monoclinic HfO2, tungsten–lutetium defect pair (W_Hf–Lu_Hf), charge 0, spin 1/2, about C1 symmetry, nucleus: Lu with 7 O at 2.14 to 2.33 Å, part of the defect, 3.3 Å from the atom with the most spin
functional: HSE06
net spin on the atom (in its Voronoi cell): 0.001 electrons
net s spin on the atom (in its PAW sphere): 0.001 electrons